Computed values

1. AlIrCa2O6 in No. 12: MACE-MPA-0 (machine-learned potential) lowest optical phonon frequency at Γ (imaginary shown as negative) 86.43 cm-1
2. Cr5W2 in I4/mmm: PET-OMat-S (machine-learned potential) lowest optical phonon frequency at Γ (imaginary shown as negative) 94.55 cm-1
3. Ca4Cu8PbGeAs6 in I-42m: PET-OMAD-S (machine-learned potential) lowest optical phonon frequency at Γ (imaginary shown as negative) 18.34 cm-1
4. bromoform (CHBr3) in No. 173, at 3 gigapascals: DFT (LDA) lowest optical phonon frequency at Γ (imaginary shown as negative) 57.44 cm-1
5. AlAg8 in No. 139: DFT (PBEsol) lowest optical phonon frequency at Γ (imaginary shown as negative) 85.23 cm-1
6. Hf5C4O in No. 166: SevenNet-l3i5 (machine-learned potential) lowest optical phonon frequency at Γ (imaginary shown as negative) 54.24 cm-1
7. Sc3Te2Se2 in No. 12: DFT (PBEsol) lowest optical phonon frequency at Γ (imaginary shown as negative) 71.35 cm-1
8. Ba3C in No. 67: MACE-MPA-0 (machine-learned potential) (remark: doubtful: it relaxed to a cell whose proportions differ from the given one's by over 8%) lowest optical phonon frequency at Γ (imaginary shown as negative) -33.64 cm-1
9. C6H12Bi2O8 in No. 2: MACE-MPA-0+D3(BJ) (machine-learned potential) (remark: doubtful: it relaxed to a cell whose proportions differ from the given one's by over 8%) lowest optical phonon frequency at Γ (imaginary shown as negative) 23.68 cm-1
10. ordered Mg0.4Cd0.4Zn0.2S in No. 8: MACE-MPA-0 (machine-learned potential) lowest optical phonon frequency at Γ (imaginary shown as negative) 46.14 cm-1
11. NiHf4Ta5 in No. 123: DFT (PBEsol) lowest optical phonon frequency at Γ (imaginary shown as negative) 28.15 cm-1
12. ZrSiC2 in No. 25: DFT (PBEsol) lowest optical phonon frequency at Γ (imaginary shown as negative) 161.1 cm-1
13. Ag3Au2 in No. 10: EAM (force field) lowest optical phonon frequency at Γ (imaginary shown as negative) 49.11 cm-1
14. CoNiCu in I4mm: EAM (force field) lowest optical phonon frequency at Γ (imaginary shown as negative) 165.9 cm-1
15. Au3CuNi8 in No. 187: EAM (force field) lowest optical phonon frequency at Γ (imaginary shown as negative) -63.66 cm-1
16. ordered Hf0.75Zr0.25O2 in No. 121: DFT (r2SCAN) lowest optical phonon frequency at Γ (imaginary shown as negative) 54.79 cm-1, one-third of the trace of the high-frequency dielectric tensor 4.816, zero-frequency electronic refractive index (directional average) 2.195, birefringence Δn (ne − no) -0.115
17. RuPu in No. 221, +0.8% axial strain in the [110] direction: PET-OMat-S (machine-learned potential) lowest optical phonon frequency at Γ (imaginary shown as negative) 115.4 cm-1
18. CoPdPtFe in No. 119: EAM (force field) lowest optical phonon frequency at Γ (imaginary shown as negative) 111.4 cm-1
19. ordered Cu2In0.5Al0.5 in No. 12: DFT (r2SCAN) lowest optical phonon frequency at Γ (imaginary shown as negative) 74.88 cm-1
20. NbTa2SbO10 in No. 8: PET-OMat-S (machine-learned potential) lowest optical phonon frequency at Γ (imaginary shown as negative) -32.93 cm-1
21. Ni3Cu3Ga2 in Pmmm: DFT (PBEsol) lowest optical phonon frequency at Γ (imaginary shown as negative) 137.9 cm-1
22. PuOs2Sn2 in I4/mmm: PET-OMat-S (machine-learned potential) lowest optical phonon frequency at Γ (imaginary shown as negative) -31.56 cm-1
23. Zr3Ni4 in I4/mmm: MACE-MPA-0 (machine-learned potential) lowest optical phonon frequency at Γ (imaginary shown as negative) 60.13 cm-1
24. C16H6N4O4 in No. 4, at 4.5 gigapascals: r²SCAN+D3(BJ) lowest optical phonon frequency at Γ (imaginary shown as negative) 44.47 cm-1
25. Sc2CrIr9 in P4/mmm: PET-OMat-S (machine-learned potential) lowest optical phonon frequency at Γ (imaginary shown as negative) 65.66 cm-1
26. ordered Si0.5Ge0.5 in No. 187, biaxially strained by -0.75% in the (10-10) plane: DFT (r2SCAN) lowest optical phonon frequency at Γ (imaginary shown as negative) 64.39 cm-1
27. C6H16ClN in P31c: CHGNet 0.3.0+D3(BJ) (machine-learned potential) lowest optical phonon frequency at Γ (imaginary shown as negative) 37.10 cm-1
28. InAlPBi in No. 156: DFT (PBEsol) lowest optical phonon frequency at Γ (imaginary shown as negative) 34.73 cm-1
29. Ag5Pt3 in No. 65: SevenNet-l3i5 (machine-learned potential) lowest optical phonon frequency at Γ (imaginary shown as negative) 73.39 cm-1
30. AlRu4Nb3 in No. 166: DFT (PBEsol) lowest optical phonon frequency at Γ (imaginary shown as negative) 93.01 cm-1
31. AgPtF6 in No. 148: PET-MAD-S 1.6 (machine-learned potential) lowest optical phonon frequency at Γ (imaginary shown as negative) 85.85 cm-1
32. In2Ca3O6 in No. 139: DFT (PBEsol) lowest optical phonon frequency at Γ (imaginary shown as negative) -157.3 cm-1, one-third of the trace of the high-frequency dielectric tensor 4.330, energy at which optical absorption first reaches 10 per micrometre 3.746 eV, reflectivity R(λ = 589 nm) 16.63 %, real refractive index (589 nm) 2.352, extinction coefficient at 589 nm 0.223